* reaction Al(N(CH3)2)3* → Al(N(CH3)2)2* + N(CH3)2* on Al-terminated RuAl(100) precovered with 1.9 dmbd per nm², 1.61 nm² cell, dmbd: 2,3-dimethylbutadiene: harmonic transition-state theory on r2SCAN+rVV10//rev-vdW-DF2 (remark: the same calculation in rev-vdW-DF2 missed its lab check on clean surfaces' barriers; the layer rearranges into a higher form than its reference, and a lower one may exist; may be too fast, as any rise to the separated fragments isn't counted) lg(k_fwd/s⁻¹) at 200 °C -7.7, lg(k_fwd/s⁻¹) at 300 °C -4.8, lg(k_fwd/s⁻¹) at 400 °C -2.8, log10(s_r) at 300 °C, with s_r the reactive sticking coefficient without blocking by the layer -15.5
* cubic Mo3Al [Pm-3n, No. 223], Sc diffusing by the vacancy mechanism, substitutional on the Mo site, paired with V_Mo: RPBE on r2SCAN geometries (remark: not checked against measurements) E_b(solute–vacancy), with E_b > 0 for attraction 0.77 eV
* reaction Zr(CH3CH(CH2)CH3)CpCl2* + H* → ZrCpCl2* + CH3CH(CH3)CH3* on Al-terminated D023-ZrAl3(110): r2SCAN+rVV10//rev-vdW-DF2 (remark: this method puts whole depositions too far uphill) reaction energy with each species adsorbed separately -0.99 eV
* cubic Y2O3 [Ia-3], N on O's site next to a vacancy of Y, charge -1, spin 1/2, on the Y site with 6 O at a mean 2.28 Å, about C1 symmetry, nucleus: Y with 6 O at 2.22 to 2.37 Å, 3.31 Å from the atom with the most spin: PBEsol on HSE06 geometries (remark: this charge is never the stable one) integrated spin magnetization in the atom's Voronoi volume 0.006 electrons
* A-La2O3, substitutional Cr on the La site (Cr(La)), total magnetic moment 0 μB for q = +3 and 1 μB for q = +2: HISS mass-weighted atomic displacement between the relaxed +3 and +2 charge states 3.13 amu^½ Å, largest single-atom relaxation between charge states +3 and +2 0.24 angstrom
* amorphous indium gallium oxide with an atomic In:Ga ratio of 1:1, O atom (bonded to 2 In and 1 Ga; 3.53 Å from the defect) at interstitial H (charge -1; as H on metal; nearest metals In at 1.8 Å, In at 2.0 Å, Ga at 3.1 Å, Ga at 3.5 Å and Ga at 3.7 Å): r²SCAN (remark: not checked against measurements; a learned potential made the glass; usually not the lowest form at this charge; without the cell's charged background, about 0.2 eV higher per unit of positive charge; with the core hole its sign may differ) ΔE_B(O 1s, initial state) with respect to the pristine-film O average 0.34 eV, O 1s binding energy shift without final-state effects, relative to the same atom in the absence of the defect 0.08 eV
* surface reaction AlCl2(ads) → AlCl(ads) + Cl(ads) on Al/Co-terminated CoAl(110) initially covered with 5.5 P adatoms per nm², slab cell with a surface area of 0.91 nm²: r2SCAN+rVV10//rev-vdW-DF2 (remark: the same calculation in rev-vdW-DF2 missed its lab check on clean surfaces' barriers; the saddle has no imaginary mode on a rigid slab; the surface itself rearranges; the energy of spin polarization is rev-vdW-DF2's; the slab's lower magnetic state isn't used) change in transition-state energy from the clean surface, with both energies relative to the gas 0.87 eV
* sphalerite (ZnS), interstitial Pd (Pd(i)): r2SCAN with HSE06 band edges (remark: a lower state may be missing; less sure for a partly filled d or f shell; a charge may not be stable; the host's gap may be too narrow) (+2/+1) defect level above the top of the valence band 0.25 eV, (+2/+1) defect level below the bottom of the conduction band 3.13 eV
* chlorinated α-Al2O3(0001) (terminal Cl: 5.1 nm⁻², bridging OH: 5.1 nm⁻²), etch step *AlCl + HF(g) → *AlCl-F + H (on 1 O) (HF splitting its H-F bond), A_cell = 1.37 nm²: r2SCAN+rVV10 (remark: the saddle may be that of another motion; charges from the smooth valence density) net atomic charge of the reacting O in the TS from Bader analysis -1.65 e, net atomic charge of the reacting Al in the TS from Bader analysis 2.48 e, net atomic charge of the reacting F in the TS from Bader analysis -0.83 e, net atomic charge of the reacting H in the TS from Bader analysis 0.78 e
* the reaction cyclo[CH2CH2CHCHCH]* → CpH* + H* on Ir(100): harmonic transition-state theory on r2SCAN+rVV10//rev-vdW-DF2 (remark: the same calculation in rev-vdW-DF2 missed its lab check on barriers) lg(k_fwd/s⁻¹) at 200 °C 12.8, lg(k_fwd/s⁻¹) at 300 °C 12.9, lg(k_fwd/s⁻¹) at 400 °C 12.9, log10 k_b (s⁻¹ per site, unit coverages) at 300 °C 4.1
* transition state of the gas-phase reaction Ru(cyclo[CHCHCHCHN])(EtCp) + Si(NH2)4 → Ru(cyclo[CHCHCHCHN])(NHSi(NH2)3) + EtCpH, singlet path; second reactant: a molecular model of an amino group; surface modeled: silicon nitride; EtCpH: 1-ethylcyclopentadiene: ωB97X-D3(BJ) (remark: another of the model's groups binds in the highest saddle, which may lie too low) length of the breaking Ru–C bond 2.40 angstrom, bond order (Mayer) of the Ru–C bond undergoing cleavage 0.84, length of the breaking H–N bond 1.39 angstrom, bond order (Mayer) of the H–N bond undergoing cleavage 0.30, forming Ru–N bond length 2.12 angstrom, Mayer bond order (MBO) of the Ru–N bond being formed 0.54
* second TS in H3PO4-induced cleavage of the Ti-O bond of TiF3-OSi(OH)3 in water (cluster model of an Ti silicate), 3 further explicit waters, etchant at 1 mol/L, a path on which the metal first binds the new group; at this point: H transfer: B3LYP-D4/C-PCM interatomic distance r(Ti-O) for the bond to the departing group 2.077 angstrom, imaginary frequency (absolute value) 594 cm⁻¹
* Pca2_1 ZrO2:Mg with 3.12% Mg on the cation sublattice and 1.56% compensating plus 1.56% uncompensated V_O on the O sublattice, fully relaxed Zr31MgO62 supercell, one special quasi-random structure: r2SCAN+rVV10 (remark: not checked against measurements) lattice constant a 5.256 angstrom, b-axis lattice parameter 5.056 angstrom, cell parameter c 5.087 angstrom
* h-BN, defect pair of substitutional Al on the B site and substitutional Be on the B site (Al(B)–Be(B)), at the measured lattice, charge -1, atom: Al with 4 N at 1.75 to 2.01 Å, part of the defect: PBEsol ΔSCF on r2SCAN geometries (remark: such values missed their lab check, which had only other elements) Al 2p core-level shift with respect to Al_B in the 0 charge state -0.65 eV
* an extra Mo atom in amorphous ZrO2, charge 0, mean over cells: r2SCAN+rVV10 on r2SCAN geometries (remark: not checked against measurements; a learned potential made the glass; an electronic state is unsure) E_m (10 Å, from lowest-energy site) 3.35 eV
* zincblende InP, substitutional Tc on the In site (Tc(In)), ground-state configuration in each charge state: DD-r2SCAN elastic dipole P at charge +1, Fermi level at the valence band maximum, with P_ij = P δ_ij (positive for expansion of the host) -5.4 eV
* thermal ALD of Ru on Ru(0001) from Ru(hfac)2(CO)2, then N2O, doses: 10 Pa for 2 s then 100 Pa for 10 s, with 5 s purges, hfac: hexafluoroacetylacetonate: a mean-field microkinetic model on RPBE//rev-vdW-DF2 (worse than guessing on published processes) (remark: this model missed its lab check; the model has no sink for the precursor's carbon, so any that stays limits growth; no growth of Ru; that may be false, as this functional puts deposition too far uphill) net growth per cycle (GPC) of Ru at 100 °C 0.00 atoms/nm², net growth per cycle (GPC) of Ru at 200 °C 0.00 atoms/nm², net growth per cycle (GPC) of Ru at 300 °C 0.00 atoms/nm², net growth per cycle (GPC) of Ru at 400 °C -0.013 atoms/nm²
* intermediate species formed as IrCl3 and N2H4 undergo gas-phase protonolysis to Ir(NH2NH)Cl2 and HCl, triplet, whose only reacting bonds are the old H-N and the new Ir-N: ωB97X-D3(BJ) Ir–Cl separation for the bond that undergoes scission in the reaction 3.97 angstrom, Mayer bond order (MBO) of the Ir–Cl bond cleaved during the reaction 0.05, H–N separation for the bond that undergoes scission in the reaction 1.08 angstrom, Mayer bond order (MBO) of the H–N bond cleaved during the reaction 0.77, Ir-N bond distance (bond that forms during the reaction) 2.04 angstrom, Mayer bond order for the iridium–nitrogen bond established in the course of the reaction 1.24
* lanthanum-doped ZrO2, antipolar orthorhombic phase (Pbca), 12.5% of cation sites doped, 3.12% of oxygen sites vacant as compensation, in-plane lattice fixed to the polar phase's (111) plane at 0% biaxial strain, most stable orientation of this phase, one Zr28La4O62 special quasirandom structure: GGA-PBEsol (remark: not checked against measurements) calculated VBM–CBM gap (counting any defect levels) 3.6 eV
* sinoite (Si2N2O), defect pair of substitutional F on the O site and substitutional P on the Si site (F(O)–P(Si)), charge -1, spin 1/2, about C1 symmetry, nucleus: Si with 1 O at 1.64 Å and 3 N at 1.66 to 1.76 Å, 3.42 Å from the atom with the most spin, mean of 2 alike: HSE (remark: this charge is never the stable one; the isotropic part lacks core polarization) eigenvalue of A(²⁹Si) closest to zero -26.9 MHz, ²⁹Si hyperfine parameter A_2 (principal values ordered by magnitude) -27.2 MHz, largest-magnitude principal value of the ²⁹Si hyperfine tensor -35.6 MHz
* a shorted capacitor of polar (Pca21) HfO2 (001) between W(110) electrodes, 8 cation planes thick, bcc W strained to fit the film, abrupt single-domain model, polarization counted from cubic fluorite, with 1 O added for each outermost cation at its top interface, polarized away from the top interface: PBEsol on r2SCAN+rVV10 geometries (remark: not checked against measurements) top-interface CBO shift from the stoichiometric-interface value 0.20 eV
* 4H-SiC [P63mc, No. 186], defect pair of substitutional F on the C site and substitutional vanadium on the Si site, 4H polytype, charge +3, spin 1/2, on the quasi-cubic site of C and the quasi-cubic site of Si, about C1 symmetry, nucleus: C with 3 Si at 1.86 to 1.92 Å and 1 V at 1.89 Å, 1.89 Å from the atom with the most spin: HSE carbon-13 contact hyperfine coupling -17.5 MHz, axial component b of the carbon-13 hyperfine tensor (A∥ = a + 2b) -1.65 MHz, integrated spin magnetization in the atom's Voronoi volume -0.040 electrons, integrated s spin density inside the atomic PAW sphere -0.003 electrons, site-projected net spin of p character (PAW sphere) -0.029 electrons
* WO2(ads) → WO(ads) + O(ads) on tetragonal WSi2(112) (Si termination, O precoverage 12.1 nm⁻²), slab cell with a surface area of 1.24 nm²: optB88-vdW//rev-vdW-DF2 (remark: this method puts whole depositions too far uphill; the surface itself rearranges; the layer rearranges into a higher form than its reference, and a lower one may exist; an adsorbed state may be short-lived; may include a further rebuilding of the surface) reaction energy with each species adsorbed separately 1.24 eV
* (101) face of alpha-cristobalite SiO2 with 2.4 O-bound trimethylsilyl groups and 2.4 OH groups per square nanometre, F atom (in F2Si; bonded to Si; one of 2 alike) of reacted SiF2 (turned into CH3F2Si (with CH3 from the slab, on Si)), at a coverage of 0.61/nm²: PBEsol ΔSCF on r2SCAN+rVV10 geometries (remark: its lab check passed, but had no case like this; one of several forms of this termination; other products may be lower) E_B(F 1s) (adsorbate-free surface E_vac = 0, calibrated to one experimental line) 691.26 eV